Calculated properties

- thortveitite-type cadmium pyrovanadate: DFT-LDA (remark: doubtful: it includes the strain energy of another functional's geometry) formation energy from the elements -2.19 eV/atom